DFT results

Mg₂SiSe₄ (I4̄2m)
functional: r²SCAN+rVV10
distance to the next valence band: 0.35 eV

Cs₃Mg₂Br₇ (I4/mmm)
functional: r²SCAN+rVV10
mean Bader charge (Cs): 0.85 e
mean Bader charge (Mg): 1.72 e
mean Bader charge (Br): -0.85 e

Y₅ZrSb₆ (C2/m)
functional: r²SCAN+rVV10
remark: metallic, and in good metals electrons carry most of the heat
bulk over shear modulus: 1.63
longitudinal sound speed: 4.59 km/s
transverse sound speed: 2.67 km/s
mean sound speed: 2.96 km/s
Debye temperature: 289 K
minimum lattice thermal conductivity: 0.59 W/(m K)

LiY₂MoO₆ (P2₁/c)
functional: r²SCAN+U
electron mass (along b): 1.1 m_e
electron mass (at 22° from [101]): 3.9 m_e
electron mass (at 13° from [10−1]): 9.2 m_e

KCuUTe₃ (Cmcm)
functional: r²SCAN+rVV10
volume: 31 Å³ per atom

Rb₂PtAs₂S₆ (P3̄)
functional: r²SCAN+rVV10
quadrupole coupling size (As): 147 MHz
highest NQR line (As): 73.5 MHz
field gradient Vzz (S): -18.3 ×10²¹ V/m²
field gradient's asymmetry (S): 0.67
quadrupole coupling size (S): 30.6 MHz
highest NQR line (S): 16.4 MHz

Na₂In₂ZrS₆ (C2/m)
functional: r²SCAN with spin–orbit coupling
valence spin splitting: 0.00 meV
valence spin splitting coefficient α: 0.00 eV Å
conduction spin splitting: 0.00 meV
conduction spin splitting coefficient α: 0.00 eV Å

KLiPuSe₃ (Cmcm)
functional: r²SCAN+rVV10
mean Bader charge (K): 0.83 e
mean Bader charge (Li): 0.86 e
mean Bader charge (Pu): 1.82 e
mean Bader charge (Se): -1.17 e